- TiAgCuSn (No. 216), on the lattice of TiRhCuSn: SCAN (remark: doubtful) total magnetic moment per atom 0.00 μB per atom
- BaSrSn₂Te₄ (No. 10): evGW0@r2SCAN theoretical direct gap E_g,dir 1.785 eV
- KAlSiO₄ (No. 82), +3.6% biaxial strain in the (110) plane, other dimensions held: DFT-HSE06 theoretical bandgap 6.00 eV
- Cu₃Nb₂O₈ (No. 2): SevenNet-l3i5 (machine-learned potential) (remark: not the ground state) lowest zone-centre optic mode frequency (negative when imaginary) 88.85 1/cm
- SrBr₂ (No. 225), on the lattice of BaBr2: PET-OMAD-S (machine-learned potential) lowest zone-centre optic mode frequency (negative when imaginary) 66.16 1/cm
- KInTe₂ (No. 140), on the lattice of TlInTe2: DFT-r2SCAN theoretical direct gap E_g,dir 1.561 eV
- Ta₂RuN (No. 187): DFT-PBEsol (remark: without LO-TO splitting) highest-frequency Γ mode without LO–TO splitting 539 1/cm
- RbNaMg₂As₂ (No. 99): MACE-MPA-0 (machine-learned potential) mean atomic volume 28.2 A^3/atom
- Sc₂AsSe (No. 166): TM mean atomic volume 20.2 A^3/atom
- FrFeF6 (R-3), on the lattice of FrOsF6: DFT-HSE06 theoretical bandgap 4.16 eV
- CsClF₆ (No. 166), +2% uniaxial strain along [11-20]: DFT-r2SCAN ρ_calc 3.250 g/cc, ⟨d_NN⟩ 1.975 Å, min. Cl–1NN distance 1.794 Å, distance from chlorine to the furthest atom in its first coordination sphere 1.798 Å
- ScPtLi2 (P4/mmm), at 10 GPa: DFT-HSE06 (remark: without LO-TO splitting) highest-frequency Γ mode without LO–TO splitting 481 1/cm
- γ-MoC (No. 187), -1% biaxial strain in the (0001) plane: DFT-r2SCAN lowest zone-centre optic mode frequency (negative when imaginary) 519.5 1/cm
- CoGe₂ (No. 64), +1.5% biaxial strain in the (001) plane: PET-OMat-S (machine-learned potential) (remark: without LO-TO splitting) highest-frequency Γ mode without LO–TO splitting 262 1/cm
- ScPdAs (No. 216): EV93 average electron effective mass 0.85 m_0
- YScO₃ (No. 74), at 5 GPa: HSE06+BSE refractive index at 589 nm including excitonic effects 2.158